First-principles data

[DFT (r2SCAN)] intermetallic Dy₃Ni₃Cu (Cmcm, No. 63): G = 22 GPa, modulus of elasticity in tension = 62 GPa
[DFT (r2SCAN)] thallium indium rhenium oxide (Tl₂In₃Re₅O₂₀) (C2/c, No. 15): G = 6 GPa, modulus of elasticity in tension = 17 GPa
[DFT (r2SCAN)] chromium tin fluoride (Cr₂SnF₈) (P2/c, No. 13): G = 31 GPa, modulus of elasticity in tension = 73 GPa
[DFT (r2SCAN)] silver copper niobium telluride (AgCu₂NbTe₄) (P-42m, No. 111): G = 18 GPa, modulus of elasticity in tension = 45 GPa
[DFT (r2SCAN)] intermetallic Ta₈CuAu₃ (Pmmm, No. 47): G = 64 GPa, modulus of elasticity in tension = 174 GPa
[DFT (r2SCAN)] tungsten germanide (W₃Ge) (P4/nmm, No. 129): G = 162 GPa, modulus of elasticity in tension = 402 GPa
[r2SCAN+rVV10] Ti₂GeSe (Pmma, No. 51): G = 66 GPa, modulus of elasticity in tension = 164 GPa
[r2SCAN+rVV10] ordered Ga₀.₂₅Al₀.₇₅GeAsO₆ (Pmm2, No. 25): G = 153 GPa, modulus of elasticity in tension = 381 GPa
[DFT (r2SCAN)] CoZr₂N₂Se₂ (R-3m, No. 166): G = 59 GPa, modulus of elasticity in tension = 154 GPa
[DFT (r2SCAN)] magnesium zirconium oxide (MgZr₂O₅) (C2/c, No. 15): G = 63 GPa, modulus of elasticity in tension = 167 GPa
[DFT (r2SCAN)] intermetallic KSc₂Os (P4/nmm, No. 129): G = 11 GPa, modulus of elasticity in tension = 28 GPa
[r2SCAN+U+rVV10] cobalt manganese oxide (Co₃Mn₄O₁₄) (R3, No. 146): G = 49 GPa, modulus of elasticity in tension = 123 GPa